{"formula": "ZrO₂ (polar orthorhombic Pca2₁) doped with Al on 6.25% of the cation sublattice and charge-balanced by vacancies on 1.56% of O sites", "case": "(111) layer strained biaxially by -1%, random alloy modelled by a single Zr₃₀Al₂O₆₃ SQS, no domain walls, long axis as 1 and polarization direction as 3, fluorite taken as the nonpolar reference", "xc": "PBEsol", "remark": "not checked against measurements; functionals disagree widely", "piezoelectric constant e33 [C/m²]": -2.71}
{"formula": "amorphous In-Ga-Zn oxide (In:Ga:Zn = 4:2:3)", "case": "O atom (bonded to 1 In and 2 Zn at 1.93 to 2.06 Å), defect-free, quenched sample 1", "xc": "r²SCAN", "remark": "such values missed their lab check; a learned potential made the glass", "quadrupole coupling C_Q of ¹⁷O [MHz]": 5.67, "field-gradient asymmetry η": 0.16}
{"formula": "SiO₂(101) (α-cristobalite) with a surface hydroxyl density of 4.9 nm⁻² in the form of single silanols", "case": "etch step (*O)3SiF + HCl(g) → (*O)2SiClF + *OH (HCl breaking the Si-O back bond), in-plane supercell area: 1.63 nm2", "xc": "r²SCAN+rVV10", "Si-Cl distance at the transition state (a bond that the reaction forms) [Å]": 2.41, "O-H distance at the transition state (a bond that the reaction forms) [Å]": 1.02, "Cl-H distance at the transition state (a bond that the reaction breaks) [Å]": 1.88, "Si-O distance at the transition state (a bond that the reaction breaks) [Å]": 1.79, "lower bound on the transition state's imaginary frequency [cm-1]": 74}
{"formula": "a-In-Zn-O (cation ratio In:Zn = 1:2)", "case": "metal with the most spin at an O vacancy (charge +1)", "xc": "LAK on r²SCAN geometries", "remark": "not checked against measurements; a learned potential made the glass; the isotropic part lacks core polarization; such forms are almost never the stable ones; most sites may ionize in a larger cell", "isotropic ⁶⁷Zn hyperfine coupling (mean over 5 sites where that is Zn) [MHz]": 174, "isotropic ⁶⁷Zn hyperfine coupling (lowest of 5 sites where that is Zn) [MHz]": 97.0, "isotropic ⁶⁷Zn hyperfine coupling (highest of 5 sites where that is Zn) [MHz]": 287, "scatter (1σ) of the isotropic ⁶⁷Zn hyperfine coupling (over 5 sites where that is Zn) [MHz]": 78}
{"formula": "c-BP", "case": "carbon in an interstitial position, q = +1, 1 unpaired spin, defect density 1e20 cm⁻³, without phonon-carrier scattering", "xc": "r²SCAN + T-matrix and Boltzmann transport", "remark": "this method missed its lab check on dopants that give free carriers; leaves out scattering by the defect's spin or reorientation", "mean phonon-defect scattering rate from the force-constant change alone (1.5 THz) [ns⁻¹]": 0.13, "mean phonon-defect scattering rate from the force-constant change alone (2 THz) [ns⁻¹]": 0.43, "mean phonon-defect scattering rate from the force-constant change alone (3 THz) [ns⁻¹]": 2.8, "mean phonon-defect scattering rate from the force-constant change alone (4 THz) [ns⁻¹]": 13, "mean phonon-defect scattering rate from the force-constant change alone (6 THz) [ns⁻¹]": 110, "mean phonon-defect scattering rate from the force-constant change alone (8 THz) [ns⁻¹]": 88}
{"formula": "wurtzite GaN", "case": "hydrogen in an interstitial position, defect charge of -1", "xc": "r²SCAN", "remark": "such values missed their lab check, which had only other elements", "initial-state Ga 2p binding-energy shift from the perfect crystal (mean over 3 atoms 1.8 Å from the defect's centre) [eV]": -0.69, "initial-state Ga 2p binding-energy shift from the perfect crystal (mean over 3 atoms 2.7 Å from the defect's centre) [eV]": -0.34, "initial-state Ga 2p binding-energy shift from the perfect crystal (mean over 3 atoms 3.8 Å from the defect's centre) [eV]": -0.42}
{"formula": "SrTiO₃ perovskite with 2 Y on Ti sites and 1 oxygen vacancy per 4 f.u.", "case": "min-energy config. found, stress = 0, SG Pm", "xc": "r²SCAN+rVV10", "remark": "not checked against measurements", "effective coordination number of Ti": 5, "largest displacement of Ti from its ideal site [Å]": 0.29, "mean bond length of Y [Å]": 2.240, "shortest bond of Y [Å]": 2.173, "effective coordination number of Y": 5.9, "largest displacement of Y from its ideal site [Å]": 0.06}
{"formula": "ZnTe", "sg": "F-43m, No. 216", "case": "undissociated 60° dislocation, Burgers vector 1/2⟨110⟩, line along ⟨110⟩, glide plane (111), core structure: glide set, with a 5/7 ring and a single period, dipole array with cores 21 Å apart", "xc": "r²SCAN", "remark": "the same calculation in HSE06 missed its lab check; the cell has little or no gap, so it may not be converged", "highest filled level above the bulk valence band (over both cores, with a bulk gap of 1.8 eV) [eV]": 0.73, "lowest empty level above the bulk valence band (over both cores, with a bulk gap of 1.8 eV) [eV]": 0.77}
{"formula": "amorphous mixed oxide of indium, gallium and zinc in the atomic proportions 2:2:1", "case": "O atom (bonded to 2 In and 1 Ga at 1.85 to 2.17 Å), quenched, defect-free, sample ID 7", "xc": "r²SCAN with semicore states", "remark": "such values missed their lab check; a learned potential made the glass", "quadrupole coupling C_Q of ¹⁷O [MHz]": 4.32}
{"formula": "the gas-phase reaction TeH(NiPr2) → TeH(NHiPr) + propene", "xc": "ωB97M(2)//PBE0-D3(BJ)", "remark": "not checked against measurements", "activation enthalpy at 298 K (one step) [kJ/mol]": 268.9}
{"formula": "orthorhombic antipolar ZrO₂ (space group No. 61, Pbca) containing strontium on 9.38% of its cation sites and charge-balancing oxygen vacancies on 4.69% of its O sites", "case": "0 GPa, Zr₂₉Sr₃O₆₁ quasirandom supercell, single configuration", "xc": "HSE06 on r²SCAN+rVV10 geometries", "remark": "not checked against measurements", "highest filled level relative to the polar Pca21 phase's (aligned at the anions) [eV]": -0.15, "lowest empty level relative to the polar Pca21 phase's (aligned at the anions) [eV]": 0.02}
{"formula": "amorphous WO₃ with 4.1 OH/nm² (model of the native oxide on W)", "case": "reaction O-H* + Ru(EtCp)2 → O-Ru(EtCp)* + EtCpH (Ru(EtCp)2 = bis(ethylcyclopentadienyl)ruthenium) at a full inhibitor layer of trimethoxy(propyl)silane (bound by Si(nPr)(OMe)3 + H* → SiC5H13O2* + CH4O; 2.0 per nm²), less one molecule per cell,, A = 1.46 nm², P = 10 Pa", "xc": "transition-state theory on optB88-vdW//r²SCAN+rVV10", "remark": "not checked against measurements; from a constrained structure, not a true saddle; one patch of a glass that a learned potential made; with estimated vibrations", "Arrhenius activation energy of the reaction from the adsorbed state (250 °C) [eV]": 1.04, "log10 of the rate constant of the reaction from the adsorbed state in s⁻¹ (250 °C)": 3.2, "log10 of the reaction probability per collision (250 °C)": -6.1}
{"formula": "gas-phase dissociation PH2(SMe) → PH2 + SMe", "xc": "CCSD(T)//ωB97X-D3(BJ)", "remark": "not checked against measurements", "bond dissociation energy at 0 K [eV]": 2.68}
{"formula": "O at the asymmetric 31° grain boundary (-5 -3 4)/(-3 2 1) in θ-CuAl2", "case": "lowest-lying configuration found, 1.81 solute atoms nm⁻²", "xc": "r²SCAN", "shortest O-Al distance [Å]": 1.78, "mean Voronoi volume of the O solute atoms [Å³]": 11.2}
{"formula": "amorphous mixed oxide of indium, gallium and zinc in the atomic proportions 1:1:2", "case": "O atom (bonded to 1 Ga and 2 Zn at 1.83 to 1.95 Å), quenched, defect-free, sample ID 1", "xc": "HSE06 on r²SCAN geometries", "remark": "such values missed their lab check; a learned potential made the glass; the sign means little, as η is near 1", "quadrupole coupling C_Q of ¹⁷O [MHz]": -2.57}
{"formula": "Si₃N₄", "sg": "P6₃/m, No. 176", "case": "β-Si₃N₄ type, [10-11] tension, other stress components relaxed", "xc": "r²SCAN", "remark": "on a k-mesh that may miss the band edges", "calculated band gap (at 0% tensile strain) [eV]": 4.99, "calculated band gap (at 1% tensile strain) [eV]": 5.03, "calculated band gap (at 2.5% tensile strain) [eV]": 5.08, "calculated band gap (at 5% tensile strain) [eV]": 4.93, "calculated band gap (at 7.5% tensile strain) [eV]": 4.62, "calculated band gap (at 10% tensile strain) [eV]": 4.28}